Calculated properties

[r²SCAN+SOC] Sc3Rh2In3(10-10) slab (#189), 19.2 Å thick film (remark: doubtful): density of electronic states g(E) within roughly 0.2 eV on either side of the Fermi level = 0.559 states/eV per atom
[r²SCAN] Pd2Te, (001) film, about 12 Å thick, with Pt for the outermost Pd: density of electronic states g(E) within roughly 0.2 eV on either side of the Fermi level = 0.428 states/eV per atom
[HSE06] SrAgCu2Sb2(10-10) slab (#164), 3.8 Å thick film: density of electronic states g(E) within roughly 0.2 eV on either side of the Fermi level = 0.341 states/eV per atom
[LDA] La3Cu(110) slab (#123), 10.3 Å thick film: density of electronic states g(E) within roughly 0.2 eV on either side of the Fermi level = 1.385 states/eV per atom
[WC] CaLaS2 (P4/mmm): density of electronic states g(E) within roughly 0.2 eV on either side of the Fermi level = 0.325 states/eV per atom, average electron speed at the Fermi level = 7.067 10⁵ m/s
[BEEF-vdW] Rh5Cu(010) slab (#12), 5.6 Å thick film: density of electronic states g(E) within roughly 0.2 eV on either side of the Fermi level = 1.842 states/eV per atom
[optPBE-vdW] ZrNb2VN4(100) slab (#44), 7.4 Å thick film: density of electronic states g(E) within roughly 0.2 eV on either side of the Fermi level = 0.654 states/eV per atom
[PBEsol] LaRuFeSi2 (I-4m2): density of electronic states g(E) within roughly 0.2 eV on either side of the Fermi level = 0.588 states/eV per atom, shear modulus (VRH average) = 74.24 GPa, Young's modulus E in the Hill approximation = 187.4 GPa, elastic stiffness constant C11 = 237.1 GPa, elastic stiffness constant C12 = 119.3 GPa, elastic stiffness constant C13 = 82.69 GPa
[LDA] TaSn3S6Se2 (#6), two-dimensional (2D) nanosheet, 2-layer slab: density of electronic states g(E) within roughly 0.2 eV on either side of the Fermi level = 0.148 states/eV per atom
[HSE06] MoPt2Si2Ge, thin film exposing the (010) face, ≈9-Å-thick layer with the outermost Si substituted by Ni, indices in the ordered crystal's lattice basis: density of electronic states g(E) within roughly 0.2 eV on either side of the Fermi level = 0.395 states/eV per atom
[LDA] Pt4Ni4Ga, thin film exposing the (100) face, ≈8-Å-thick layer with the outermost Ni substituted by Co, indices in the ordered crystal's lattice basis: density of electronic states g(E) within roughly 0.2 eV on either side of the Fermi level = 1.402 states/eV per atom, spin polarisation near the Fermi level = -59.25 %, largest single-site spin moment (m_max) = 1.767 Bohr magnetons
[HSE06] CoPt3, thin film exposing the (111) face, around 11 angstroms thick, outermost cobalt swapped out for zinc: density of electronic states g(E) within roughly 0.2 eV on either side of the Fermi level = 0.518 states/eV per atom, spin polarisation near the Fermi level = 5.51 %, largest single-site spin moment (m_max) = 2.534 Bohr magnetons
[HSE06] ZrPdSn(11-20) slab (#194), 9.3 Å thick film: density of electronic states g(E) within roughly 0.2 eV on either side of the Fermi level = 0.588 states/eV per atom
[optPBE-vdW] PdV2S2Se4 (#12): density of electronic states g(E) within roughly 0.2 eV on either side of the Fermi level = 0.283 states/eV per atom
[WC] Pd4Au3In2 (#12): density of electronic states g(E) within roughly 0.2 eV on either side of the Fermi level = 0.325 states/eV per atom
[LDA] CaLa2Zn (Immm), (001) surface, 6.1 Å film (remark: doubtful): density of electronic states g(E) within roughly 0.2 eV on either side of the Fermi level = 1.578 states/eV per atom